Computed values

Crystal & Symmetry & Case & Functional & Remark & Specific surface energy [J/m^2] \\
\hline
tetragonal W$_{2}$MoN$_{3}$ & P4/mmm & (221) face & DFT (r2SCAN) & - & 2.47 \\
hexagonal MgZrS$_{2}$ & P6$_{3}$/mmc & (10$\bar{1}$0) face & DFT (r2SCAN) & - & 1.31 \\
triclinic Cd$_{21}$Se$_{22}$S & P$\bar{1}$ & (010) face & DFT (r2SCAN) & perhaps lowered by a distortion & 0.37 \\
orthorhombic Er$_{3}$Cu$_{3}$AlSi$_{2}$ & Cmc2$_{1}$ & (011) face & DFT (r2SCAN) & - & 1.35 \\
monoclinic AgPbAuO$_{2}$ & C2/c & (121) face & DFT (r2SCAN) & - & 0.60 \\
CaLu2O4 & Pnma & (001) surface & DFT (r2SCAN) & - & 1.09 \\
Na2Li2ZnTeO6 & Fddd & (011) surface & DFT (r2SCAN) & - & 0.67 \\
cubic Ba$_{2}$PdGeO$_{6}$ & Fm$\bar{3}$m & (210) face & r2SCAN+rVV10 & - & 1.20 \\
tetragonal Zr$_{6}$CuAu$_{2}$ & I4/mmm & (001) face & DFT (r2SCAN) & - & 1.49 \\
Co3Ir3Al2 & P4/mmm & (104) surface & DFT (r2SCAN) & - & 2.28 \\
tetragonal CaBe$_{2}$As$_{2}$ & I4/mmm & (103) face & r2SCAN+rVV10 & - & 0.59 \\
WMoB2 & I41md & (110) surface & DFT (LDA) & - & 3.09 \\
tetragonal W$_{23}$Re$_{3}$GeAs & P4mm & (001) face & DFT (r2SCAN) & - & 0.63 \\
trigonal Ca$_{7}$BeMn$_{8}$Te$_{8}$O$_{48}$ & P3 & (10$\bar{1}$1) face & r2SCAN+U & may be polar & 1.09 \\
monoclinic Al$_{3}$F$_{11}$ & C2/m & (001) face & DFT (r2SCAN) & may be polar & 1.14 \\
tetragonal YHfAg$_{6}$ & P4mm & (111) face & DFT (r2SCAN) & - & 1.18 \\
monoclinic CaTiTeO$_{6}$ & P2$_{1}$/c & (100) face & DFT (r2SCAN) & - & 1.06 \\
rhombohedral Sc$_{3}$V$_{6}$C$_{8}$ & R$\bar{3}$ & (2$\bar{1}$$\bar{1}$6) face & DFT (r2SCAN) & - & 1.85 \\
BaGe & P212121 & (101) surface & DFT (r2SCAN) & - & 0.49 \\
cubic La$_{3}$Cu$_{3}$Sn$_{2}$Se$_{2}$ & I2$_{1}$3 & (110) face & DFT (r2SCAN) & - & 0.89 \\
rhombohedral Ba$_{3}$Lu$_{4}$O$_{9}$ & R32 & (02$\bar{2}$7) face & DFT (r2SCAN) & - & 1.06 \\
trigonal Mg$_{5}$Cu$_{4}$Ge & P321 & (0001) face & DFT (r2SCAN) & - & 0.69 \\
tetragonal SrLaAlTiO$_{6}$ & P4bm & (001) face & DFT (r2SCAN) & may be polar & 1.60 \\
cubic Pt$_{2}$Ga$_{3}$Ge & Pn$\bar{3}$m & (221) face & DFT (r2SCAN) & - & 1.03 \\
rhombohedral La$_{3}$CoSi$_{3}$I & R3m & (0001) face & DFT (r2SCAN) & - & 0.38 \\
trigonal Sr$_{7}$Mg$_{2}$Sb$_{2}$Te$_{6}$ & P$\bar{3}$m1 & (10$\bar{1}$1) face & r2SCAN+rVV10 & - & 0.60 \\
rhombohedral LiTa$_{3}$Os$_{4}$ & R$\bar{3}$m & (01$\bar{1}$8) face & DFT (r2SCAN) & - & 3.10 \\
orthorhombic Tl$_{3}$NbS$_{4}$ & Pnma & (120) face & r2SCAN+rVV10 & - & 0.31 \\
monoclinic zinc antimony nitride (Zn$_{2}$SbN$_{3}$) & C2/m & (131) face & r2SCAN+rVV10 & - & 1.15 \\
Al13AsP10Se3 & P3 & (21-30) surface & r2SCAN+rVV10 & may be polar & 1.03 \\
tetragonal Cu$_{4}$ZnGa$_{2}$GeS$_{8}$ & P$\bar{4}$2m & (102) face & r2SCAN+rVV10 & may be polar & 0.73 \\
CaAs2O6 & C2/c & (001) surface & DFT (r2SCAN) & - & 0.66 \\